PBEsol on r²SCAN+rVV10 geometries gives a free-standing (011) film of 8 cation layers cut from polar orthorhombic (Pca21) HfO2 (polar axis c, at +3% biaxial strain, with 1 × (OH⁻ added on the positive face and H⁺ added on the negative face) per 39 Å² cell) (remark: not checked against measurements; sensitive to the arrangement of H) an E$_{vac}$(P+ face) − E$_{vac}$(P− face) of 1.64 eV.
PBEsol on r²SCAN+rVV10 geometries gives a free-standing (111) film of 5 cation layers cut from polar orthorhombic (Pca21) Hf0.5Zr0.5O2 (polar axis c, Hf and Zr in alternate planes, with 1 × (O replaced by N on the positive face and H⁺ added on the negative face) per 45 Å² cell) (remark: not checked against measurements; sensitive to the arrangement of H) an E$_{vac}$(P+ face) − E$_{vac}$(P− face) of 0.68 eV.